Simulation summary

| formula | symmetry | method | result | experiment |
|---|---|---|---|---|
| purple plague (AuAl2) | - | PBE | formation energy -0.43 eV atom⁻¹ | formation enthalpy = -30.2 kcal/mol (298 K) |
| Zn2TiO4 | Imma | r²SCAN | ρ 5.34 g/cc; ΔE vs. competing phases 31 meV per atom; energy of cohesion 5.05 eV atom⁻¹ | Zn2TiO4 (spinel, Fd-3m): density = 5.12 g/cm³ |